barium strontium titanium oxide BaSrTi$_{2}$O$_{6}$ (P4mm), +1.6% biaxial strain in the (001) plane by PBE0+D3(BJ)-ATM -> calculated band gap 4.0 eV [observed: Ba0.5Sr0.5TiO3 (alloy, Pm-3m): optical gap = 3.05 eV (film, spin-coated at 5500 rpm on Si(100), annealed 850 C, reflectance Tauc plot)]
Hg$_{6}$SSe$_{2}$Te$_{3}$ (P3m1) by PBE0 (remark: doubtful: the k-mesh, or the interpolation on it, may be too coarse) -> calculated band gap 0.5 eV
yttrium scandium indium nitride YSc$_{2}$In$_{2}$N$_{5}$ (Imm2), -0.8% biaxial strain in the (001) plane by HSE06 -> calculated band gap 2.3 eV
Al$_{4}$As$_{5}$In$_{2}$P (P3m1), +1.8% shear strain between [1-100] and [11-20] by PBEsol -> calculated band gap 0.0 eV
Pb3S2Se (I4/mmm), +2.4% biaxial strain in the (001) plane by HSE06@PBE -> calculated band gap 0.9 eV
tantalum sulfide TaS (P$\bar{6}$m2) by MS2 -> calculated band gap 0.0 eV
TiSnS4 (P-6m2) by HSE03 -> calculated band gap 0.5 eV
MoS$_{5}$SeW$_{2}$, freestanding sheet by PBE -> calculated band gap 1.7 eV
CaH2GeO4 (I-42d), at 6 GPa by HSE06@PBE -> calculated band gap 6.5 eV
CrSSe (P3m1) by PBEsol -> calculated band gap 0.0 eV
silver chloride AgCl (P6$_{3}$mc) by WC -> calculated band gap 1.1 eV [observed: AgCl (Fm-3m): band gap = 3.2 eV (298 K)]
Ir3AlPb2I2 (Imm2) by LDA -> calculated band gap 0.0 eV
Zr-Sn compound Zr$_{3}$Sn (Fm$\bar{3}$m), +3% uniaxial strain along [111] by PBE -> calculated band gap 0.0 eV [observed: unstrained Zr3Sn (A15, Pm-3n): band gap = 0 eV (a metal, no gap)]
ζ-Fe2N-type CW$_{2}$, -2.4% biaxial strain in the (001) plane by rev-vdW-DF2 -> calculated band gap 0.0 eV [observed: unstrained CW2 (orthorhombic, Pbcn): band gap = 0 eV (metallic, no gap)]
zinc manganese oxide ZnMn$_{2}$O$_{4}$ (Imma), +1% biaxial strain in the (001) plane, other dimensions held by MS2 -> calculated band gap 0.3 eV [observed: ZnMn2O4 (spinel, I41/amd): band gap = 1.7 eV (p-type)]
Pt-Fe compound PtFe$_{3}$ (P2/m) by optB88-vdW -> calculated band gap 0.0 eV